amorphous SiO2 with 4.1 OH per nm², In atom (bonded to 3 O of the surface) of the adsorbed product of the step O-H* + (O)2InMe* → (O)3In* + CH4 (earlier: InMe3 binds at O-H and loses Me as CH4, then the grafted group loses Me as CH4 to another O-H), coverage 0.69 per nm² by r2SCAN on r2SCAN+rVV10 geometries (remark: one small patch, and a learned potential made the glass; the surface is metastable, as it has a lower form; the product may have lower forms) -> ground-state partial charge on In from Bader analysis 1.90 e, Bader charge on core-ionised In, counting the hole's positive charge 2.35 e, core-hole-induced increase in the adsorbate's Bader electron count (overestimates CT) 0.55
iridium (space group Fm-3m), In replacing Ir at the coherent twin interface with (111) twin plane by r2SCAN -> Bader charge of In at the site nearest the fault plane 1.02 e, d_NN(In), site closest to fault plane 2.764 Å, Bader charge of In far from the fault 1.03 e, shortest bond length of In in the bulk-like region away from the fault 2.758 Å, V_rel (far from the fault) 4.6 Å3
copper dialuminide (space group I4/mcm), indium dopant on an aluminum site (In_Al) by r2SCAN -> QTAIM atomic charge q(In) -0.08 e, In magnetic moment 0.0 Bohr magnetons, V_rel 7.8 Å3, minimum In-Cu distance 2.65 Å, minimum In-Al distance 2.78 Å
bixbyite indium(III) oxide (space group Ia-3), arsenic dopant on an oxygen site (As_O), q = +1 by r2SCAN -> net Bader charge of one indium atom located 4.2 Å from the centre of the defect 1.92 e
β-Si3N4(0001) with 6.0 NH2 and 6.0 NH per nm², In atom (bonded to 3 C, and to N of the surface) of intact adsorbed InMe3, coverage 0.67 per nm² by r2SCAN on r2SCAN+rVV10 geometries -> ground-state partial charge on In from Bader analysis 1.26 e, Bader charge on core-ionised In, counting the hole's positive charge 1.61 e, core-hole-induced increase in the adsorbate's Bader electron count (overestimates CT) 0.14
adsorbate-free Si(100) with buckled Si-Si dimers in a p(2×2) arrangement, In atom (bonded to 2 Si of the surface) of reacted InCl3 (split into In (on Si) and 3 × Cl (on Si)), coverage 0.85 × 10¹⁴ cm⁻² by r2SCAN on r2SCAN+rVV10 geometries (remark: other products may be lower; less sure, as electrons probably drifted into a level that the hole pulls down) -> Bader charge on core-ionised In, counting the hole's positive charge 0.73 e, core-hole-induced increase in the adsorbate's Bader electron count (overestimates CT) 0.69
indium phosphide, indium self-interstitial (In_i), q = +3 by r2SCAN -> net Bader charge of one indium atom located 0.0 Å from the centre of the defect 0.81 e, average net Bader charge of 4 phosphorus atoms at a distance of 2.6 Å from the defect centre -0.90 e, average net Bader charge of 6 indium atoms at a distance of 3.2 Å from the defect centre 0.81 e, average net Bader charge of 5 phosphorus atoms at a distance of 5.0 Å from the defect centre -0.80 e
single In atom on unsupported graphene with one V_C point defect, adatom at its binding site by r2SCAN+rVV10 -> electrons lost by In according to Bader charge analysis 0.60 e, local magnetic moment on the In atom from Hirshfeld partitioning 0.01 Bohr magnetons, total magnetic moment 1 Bohr magnetons, shortest In-C distance 2.38 Å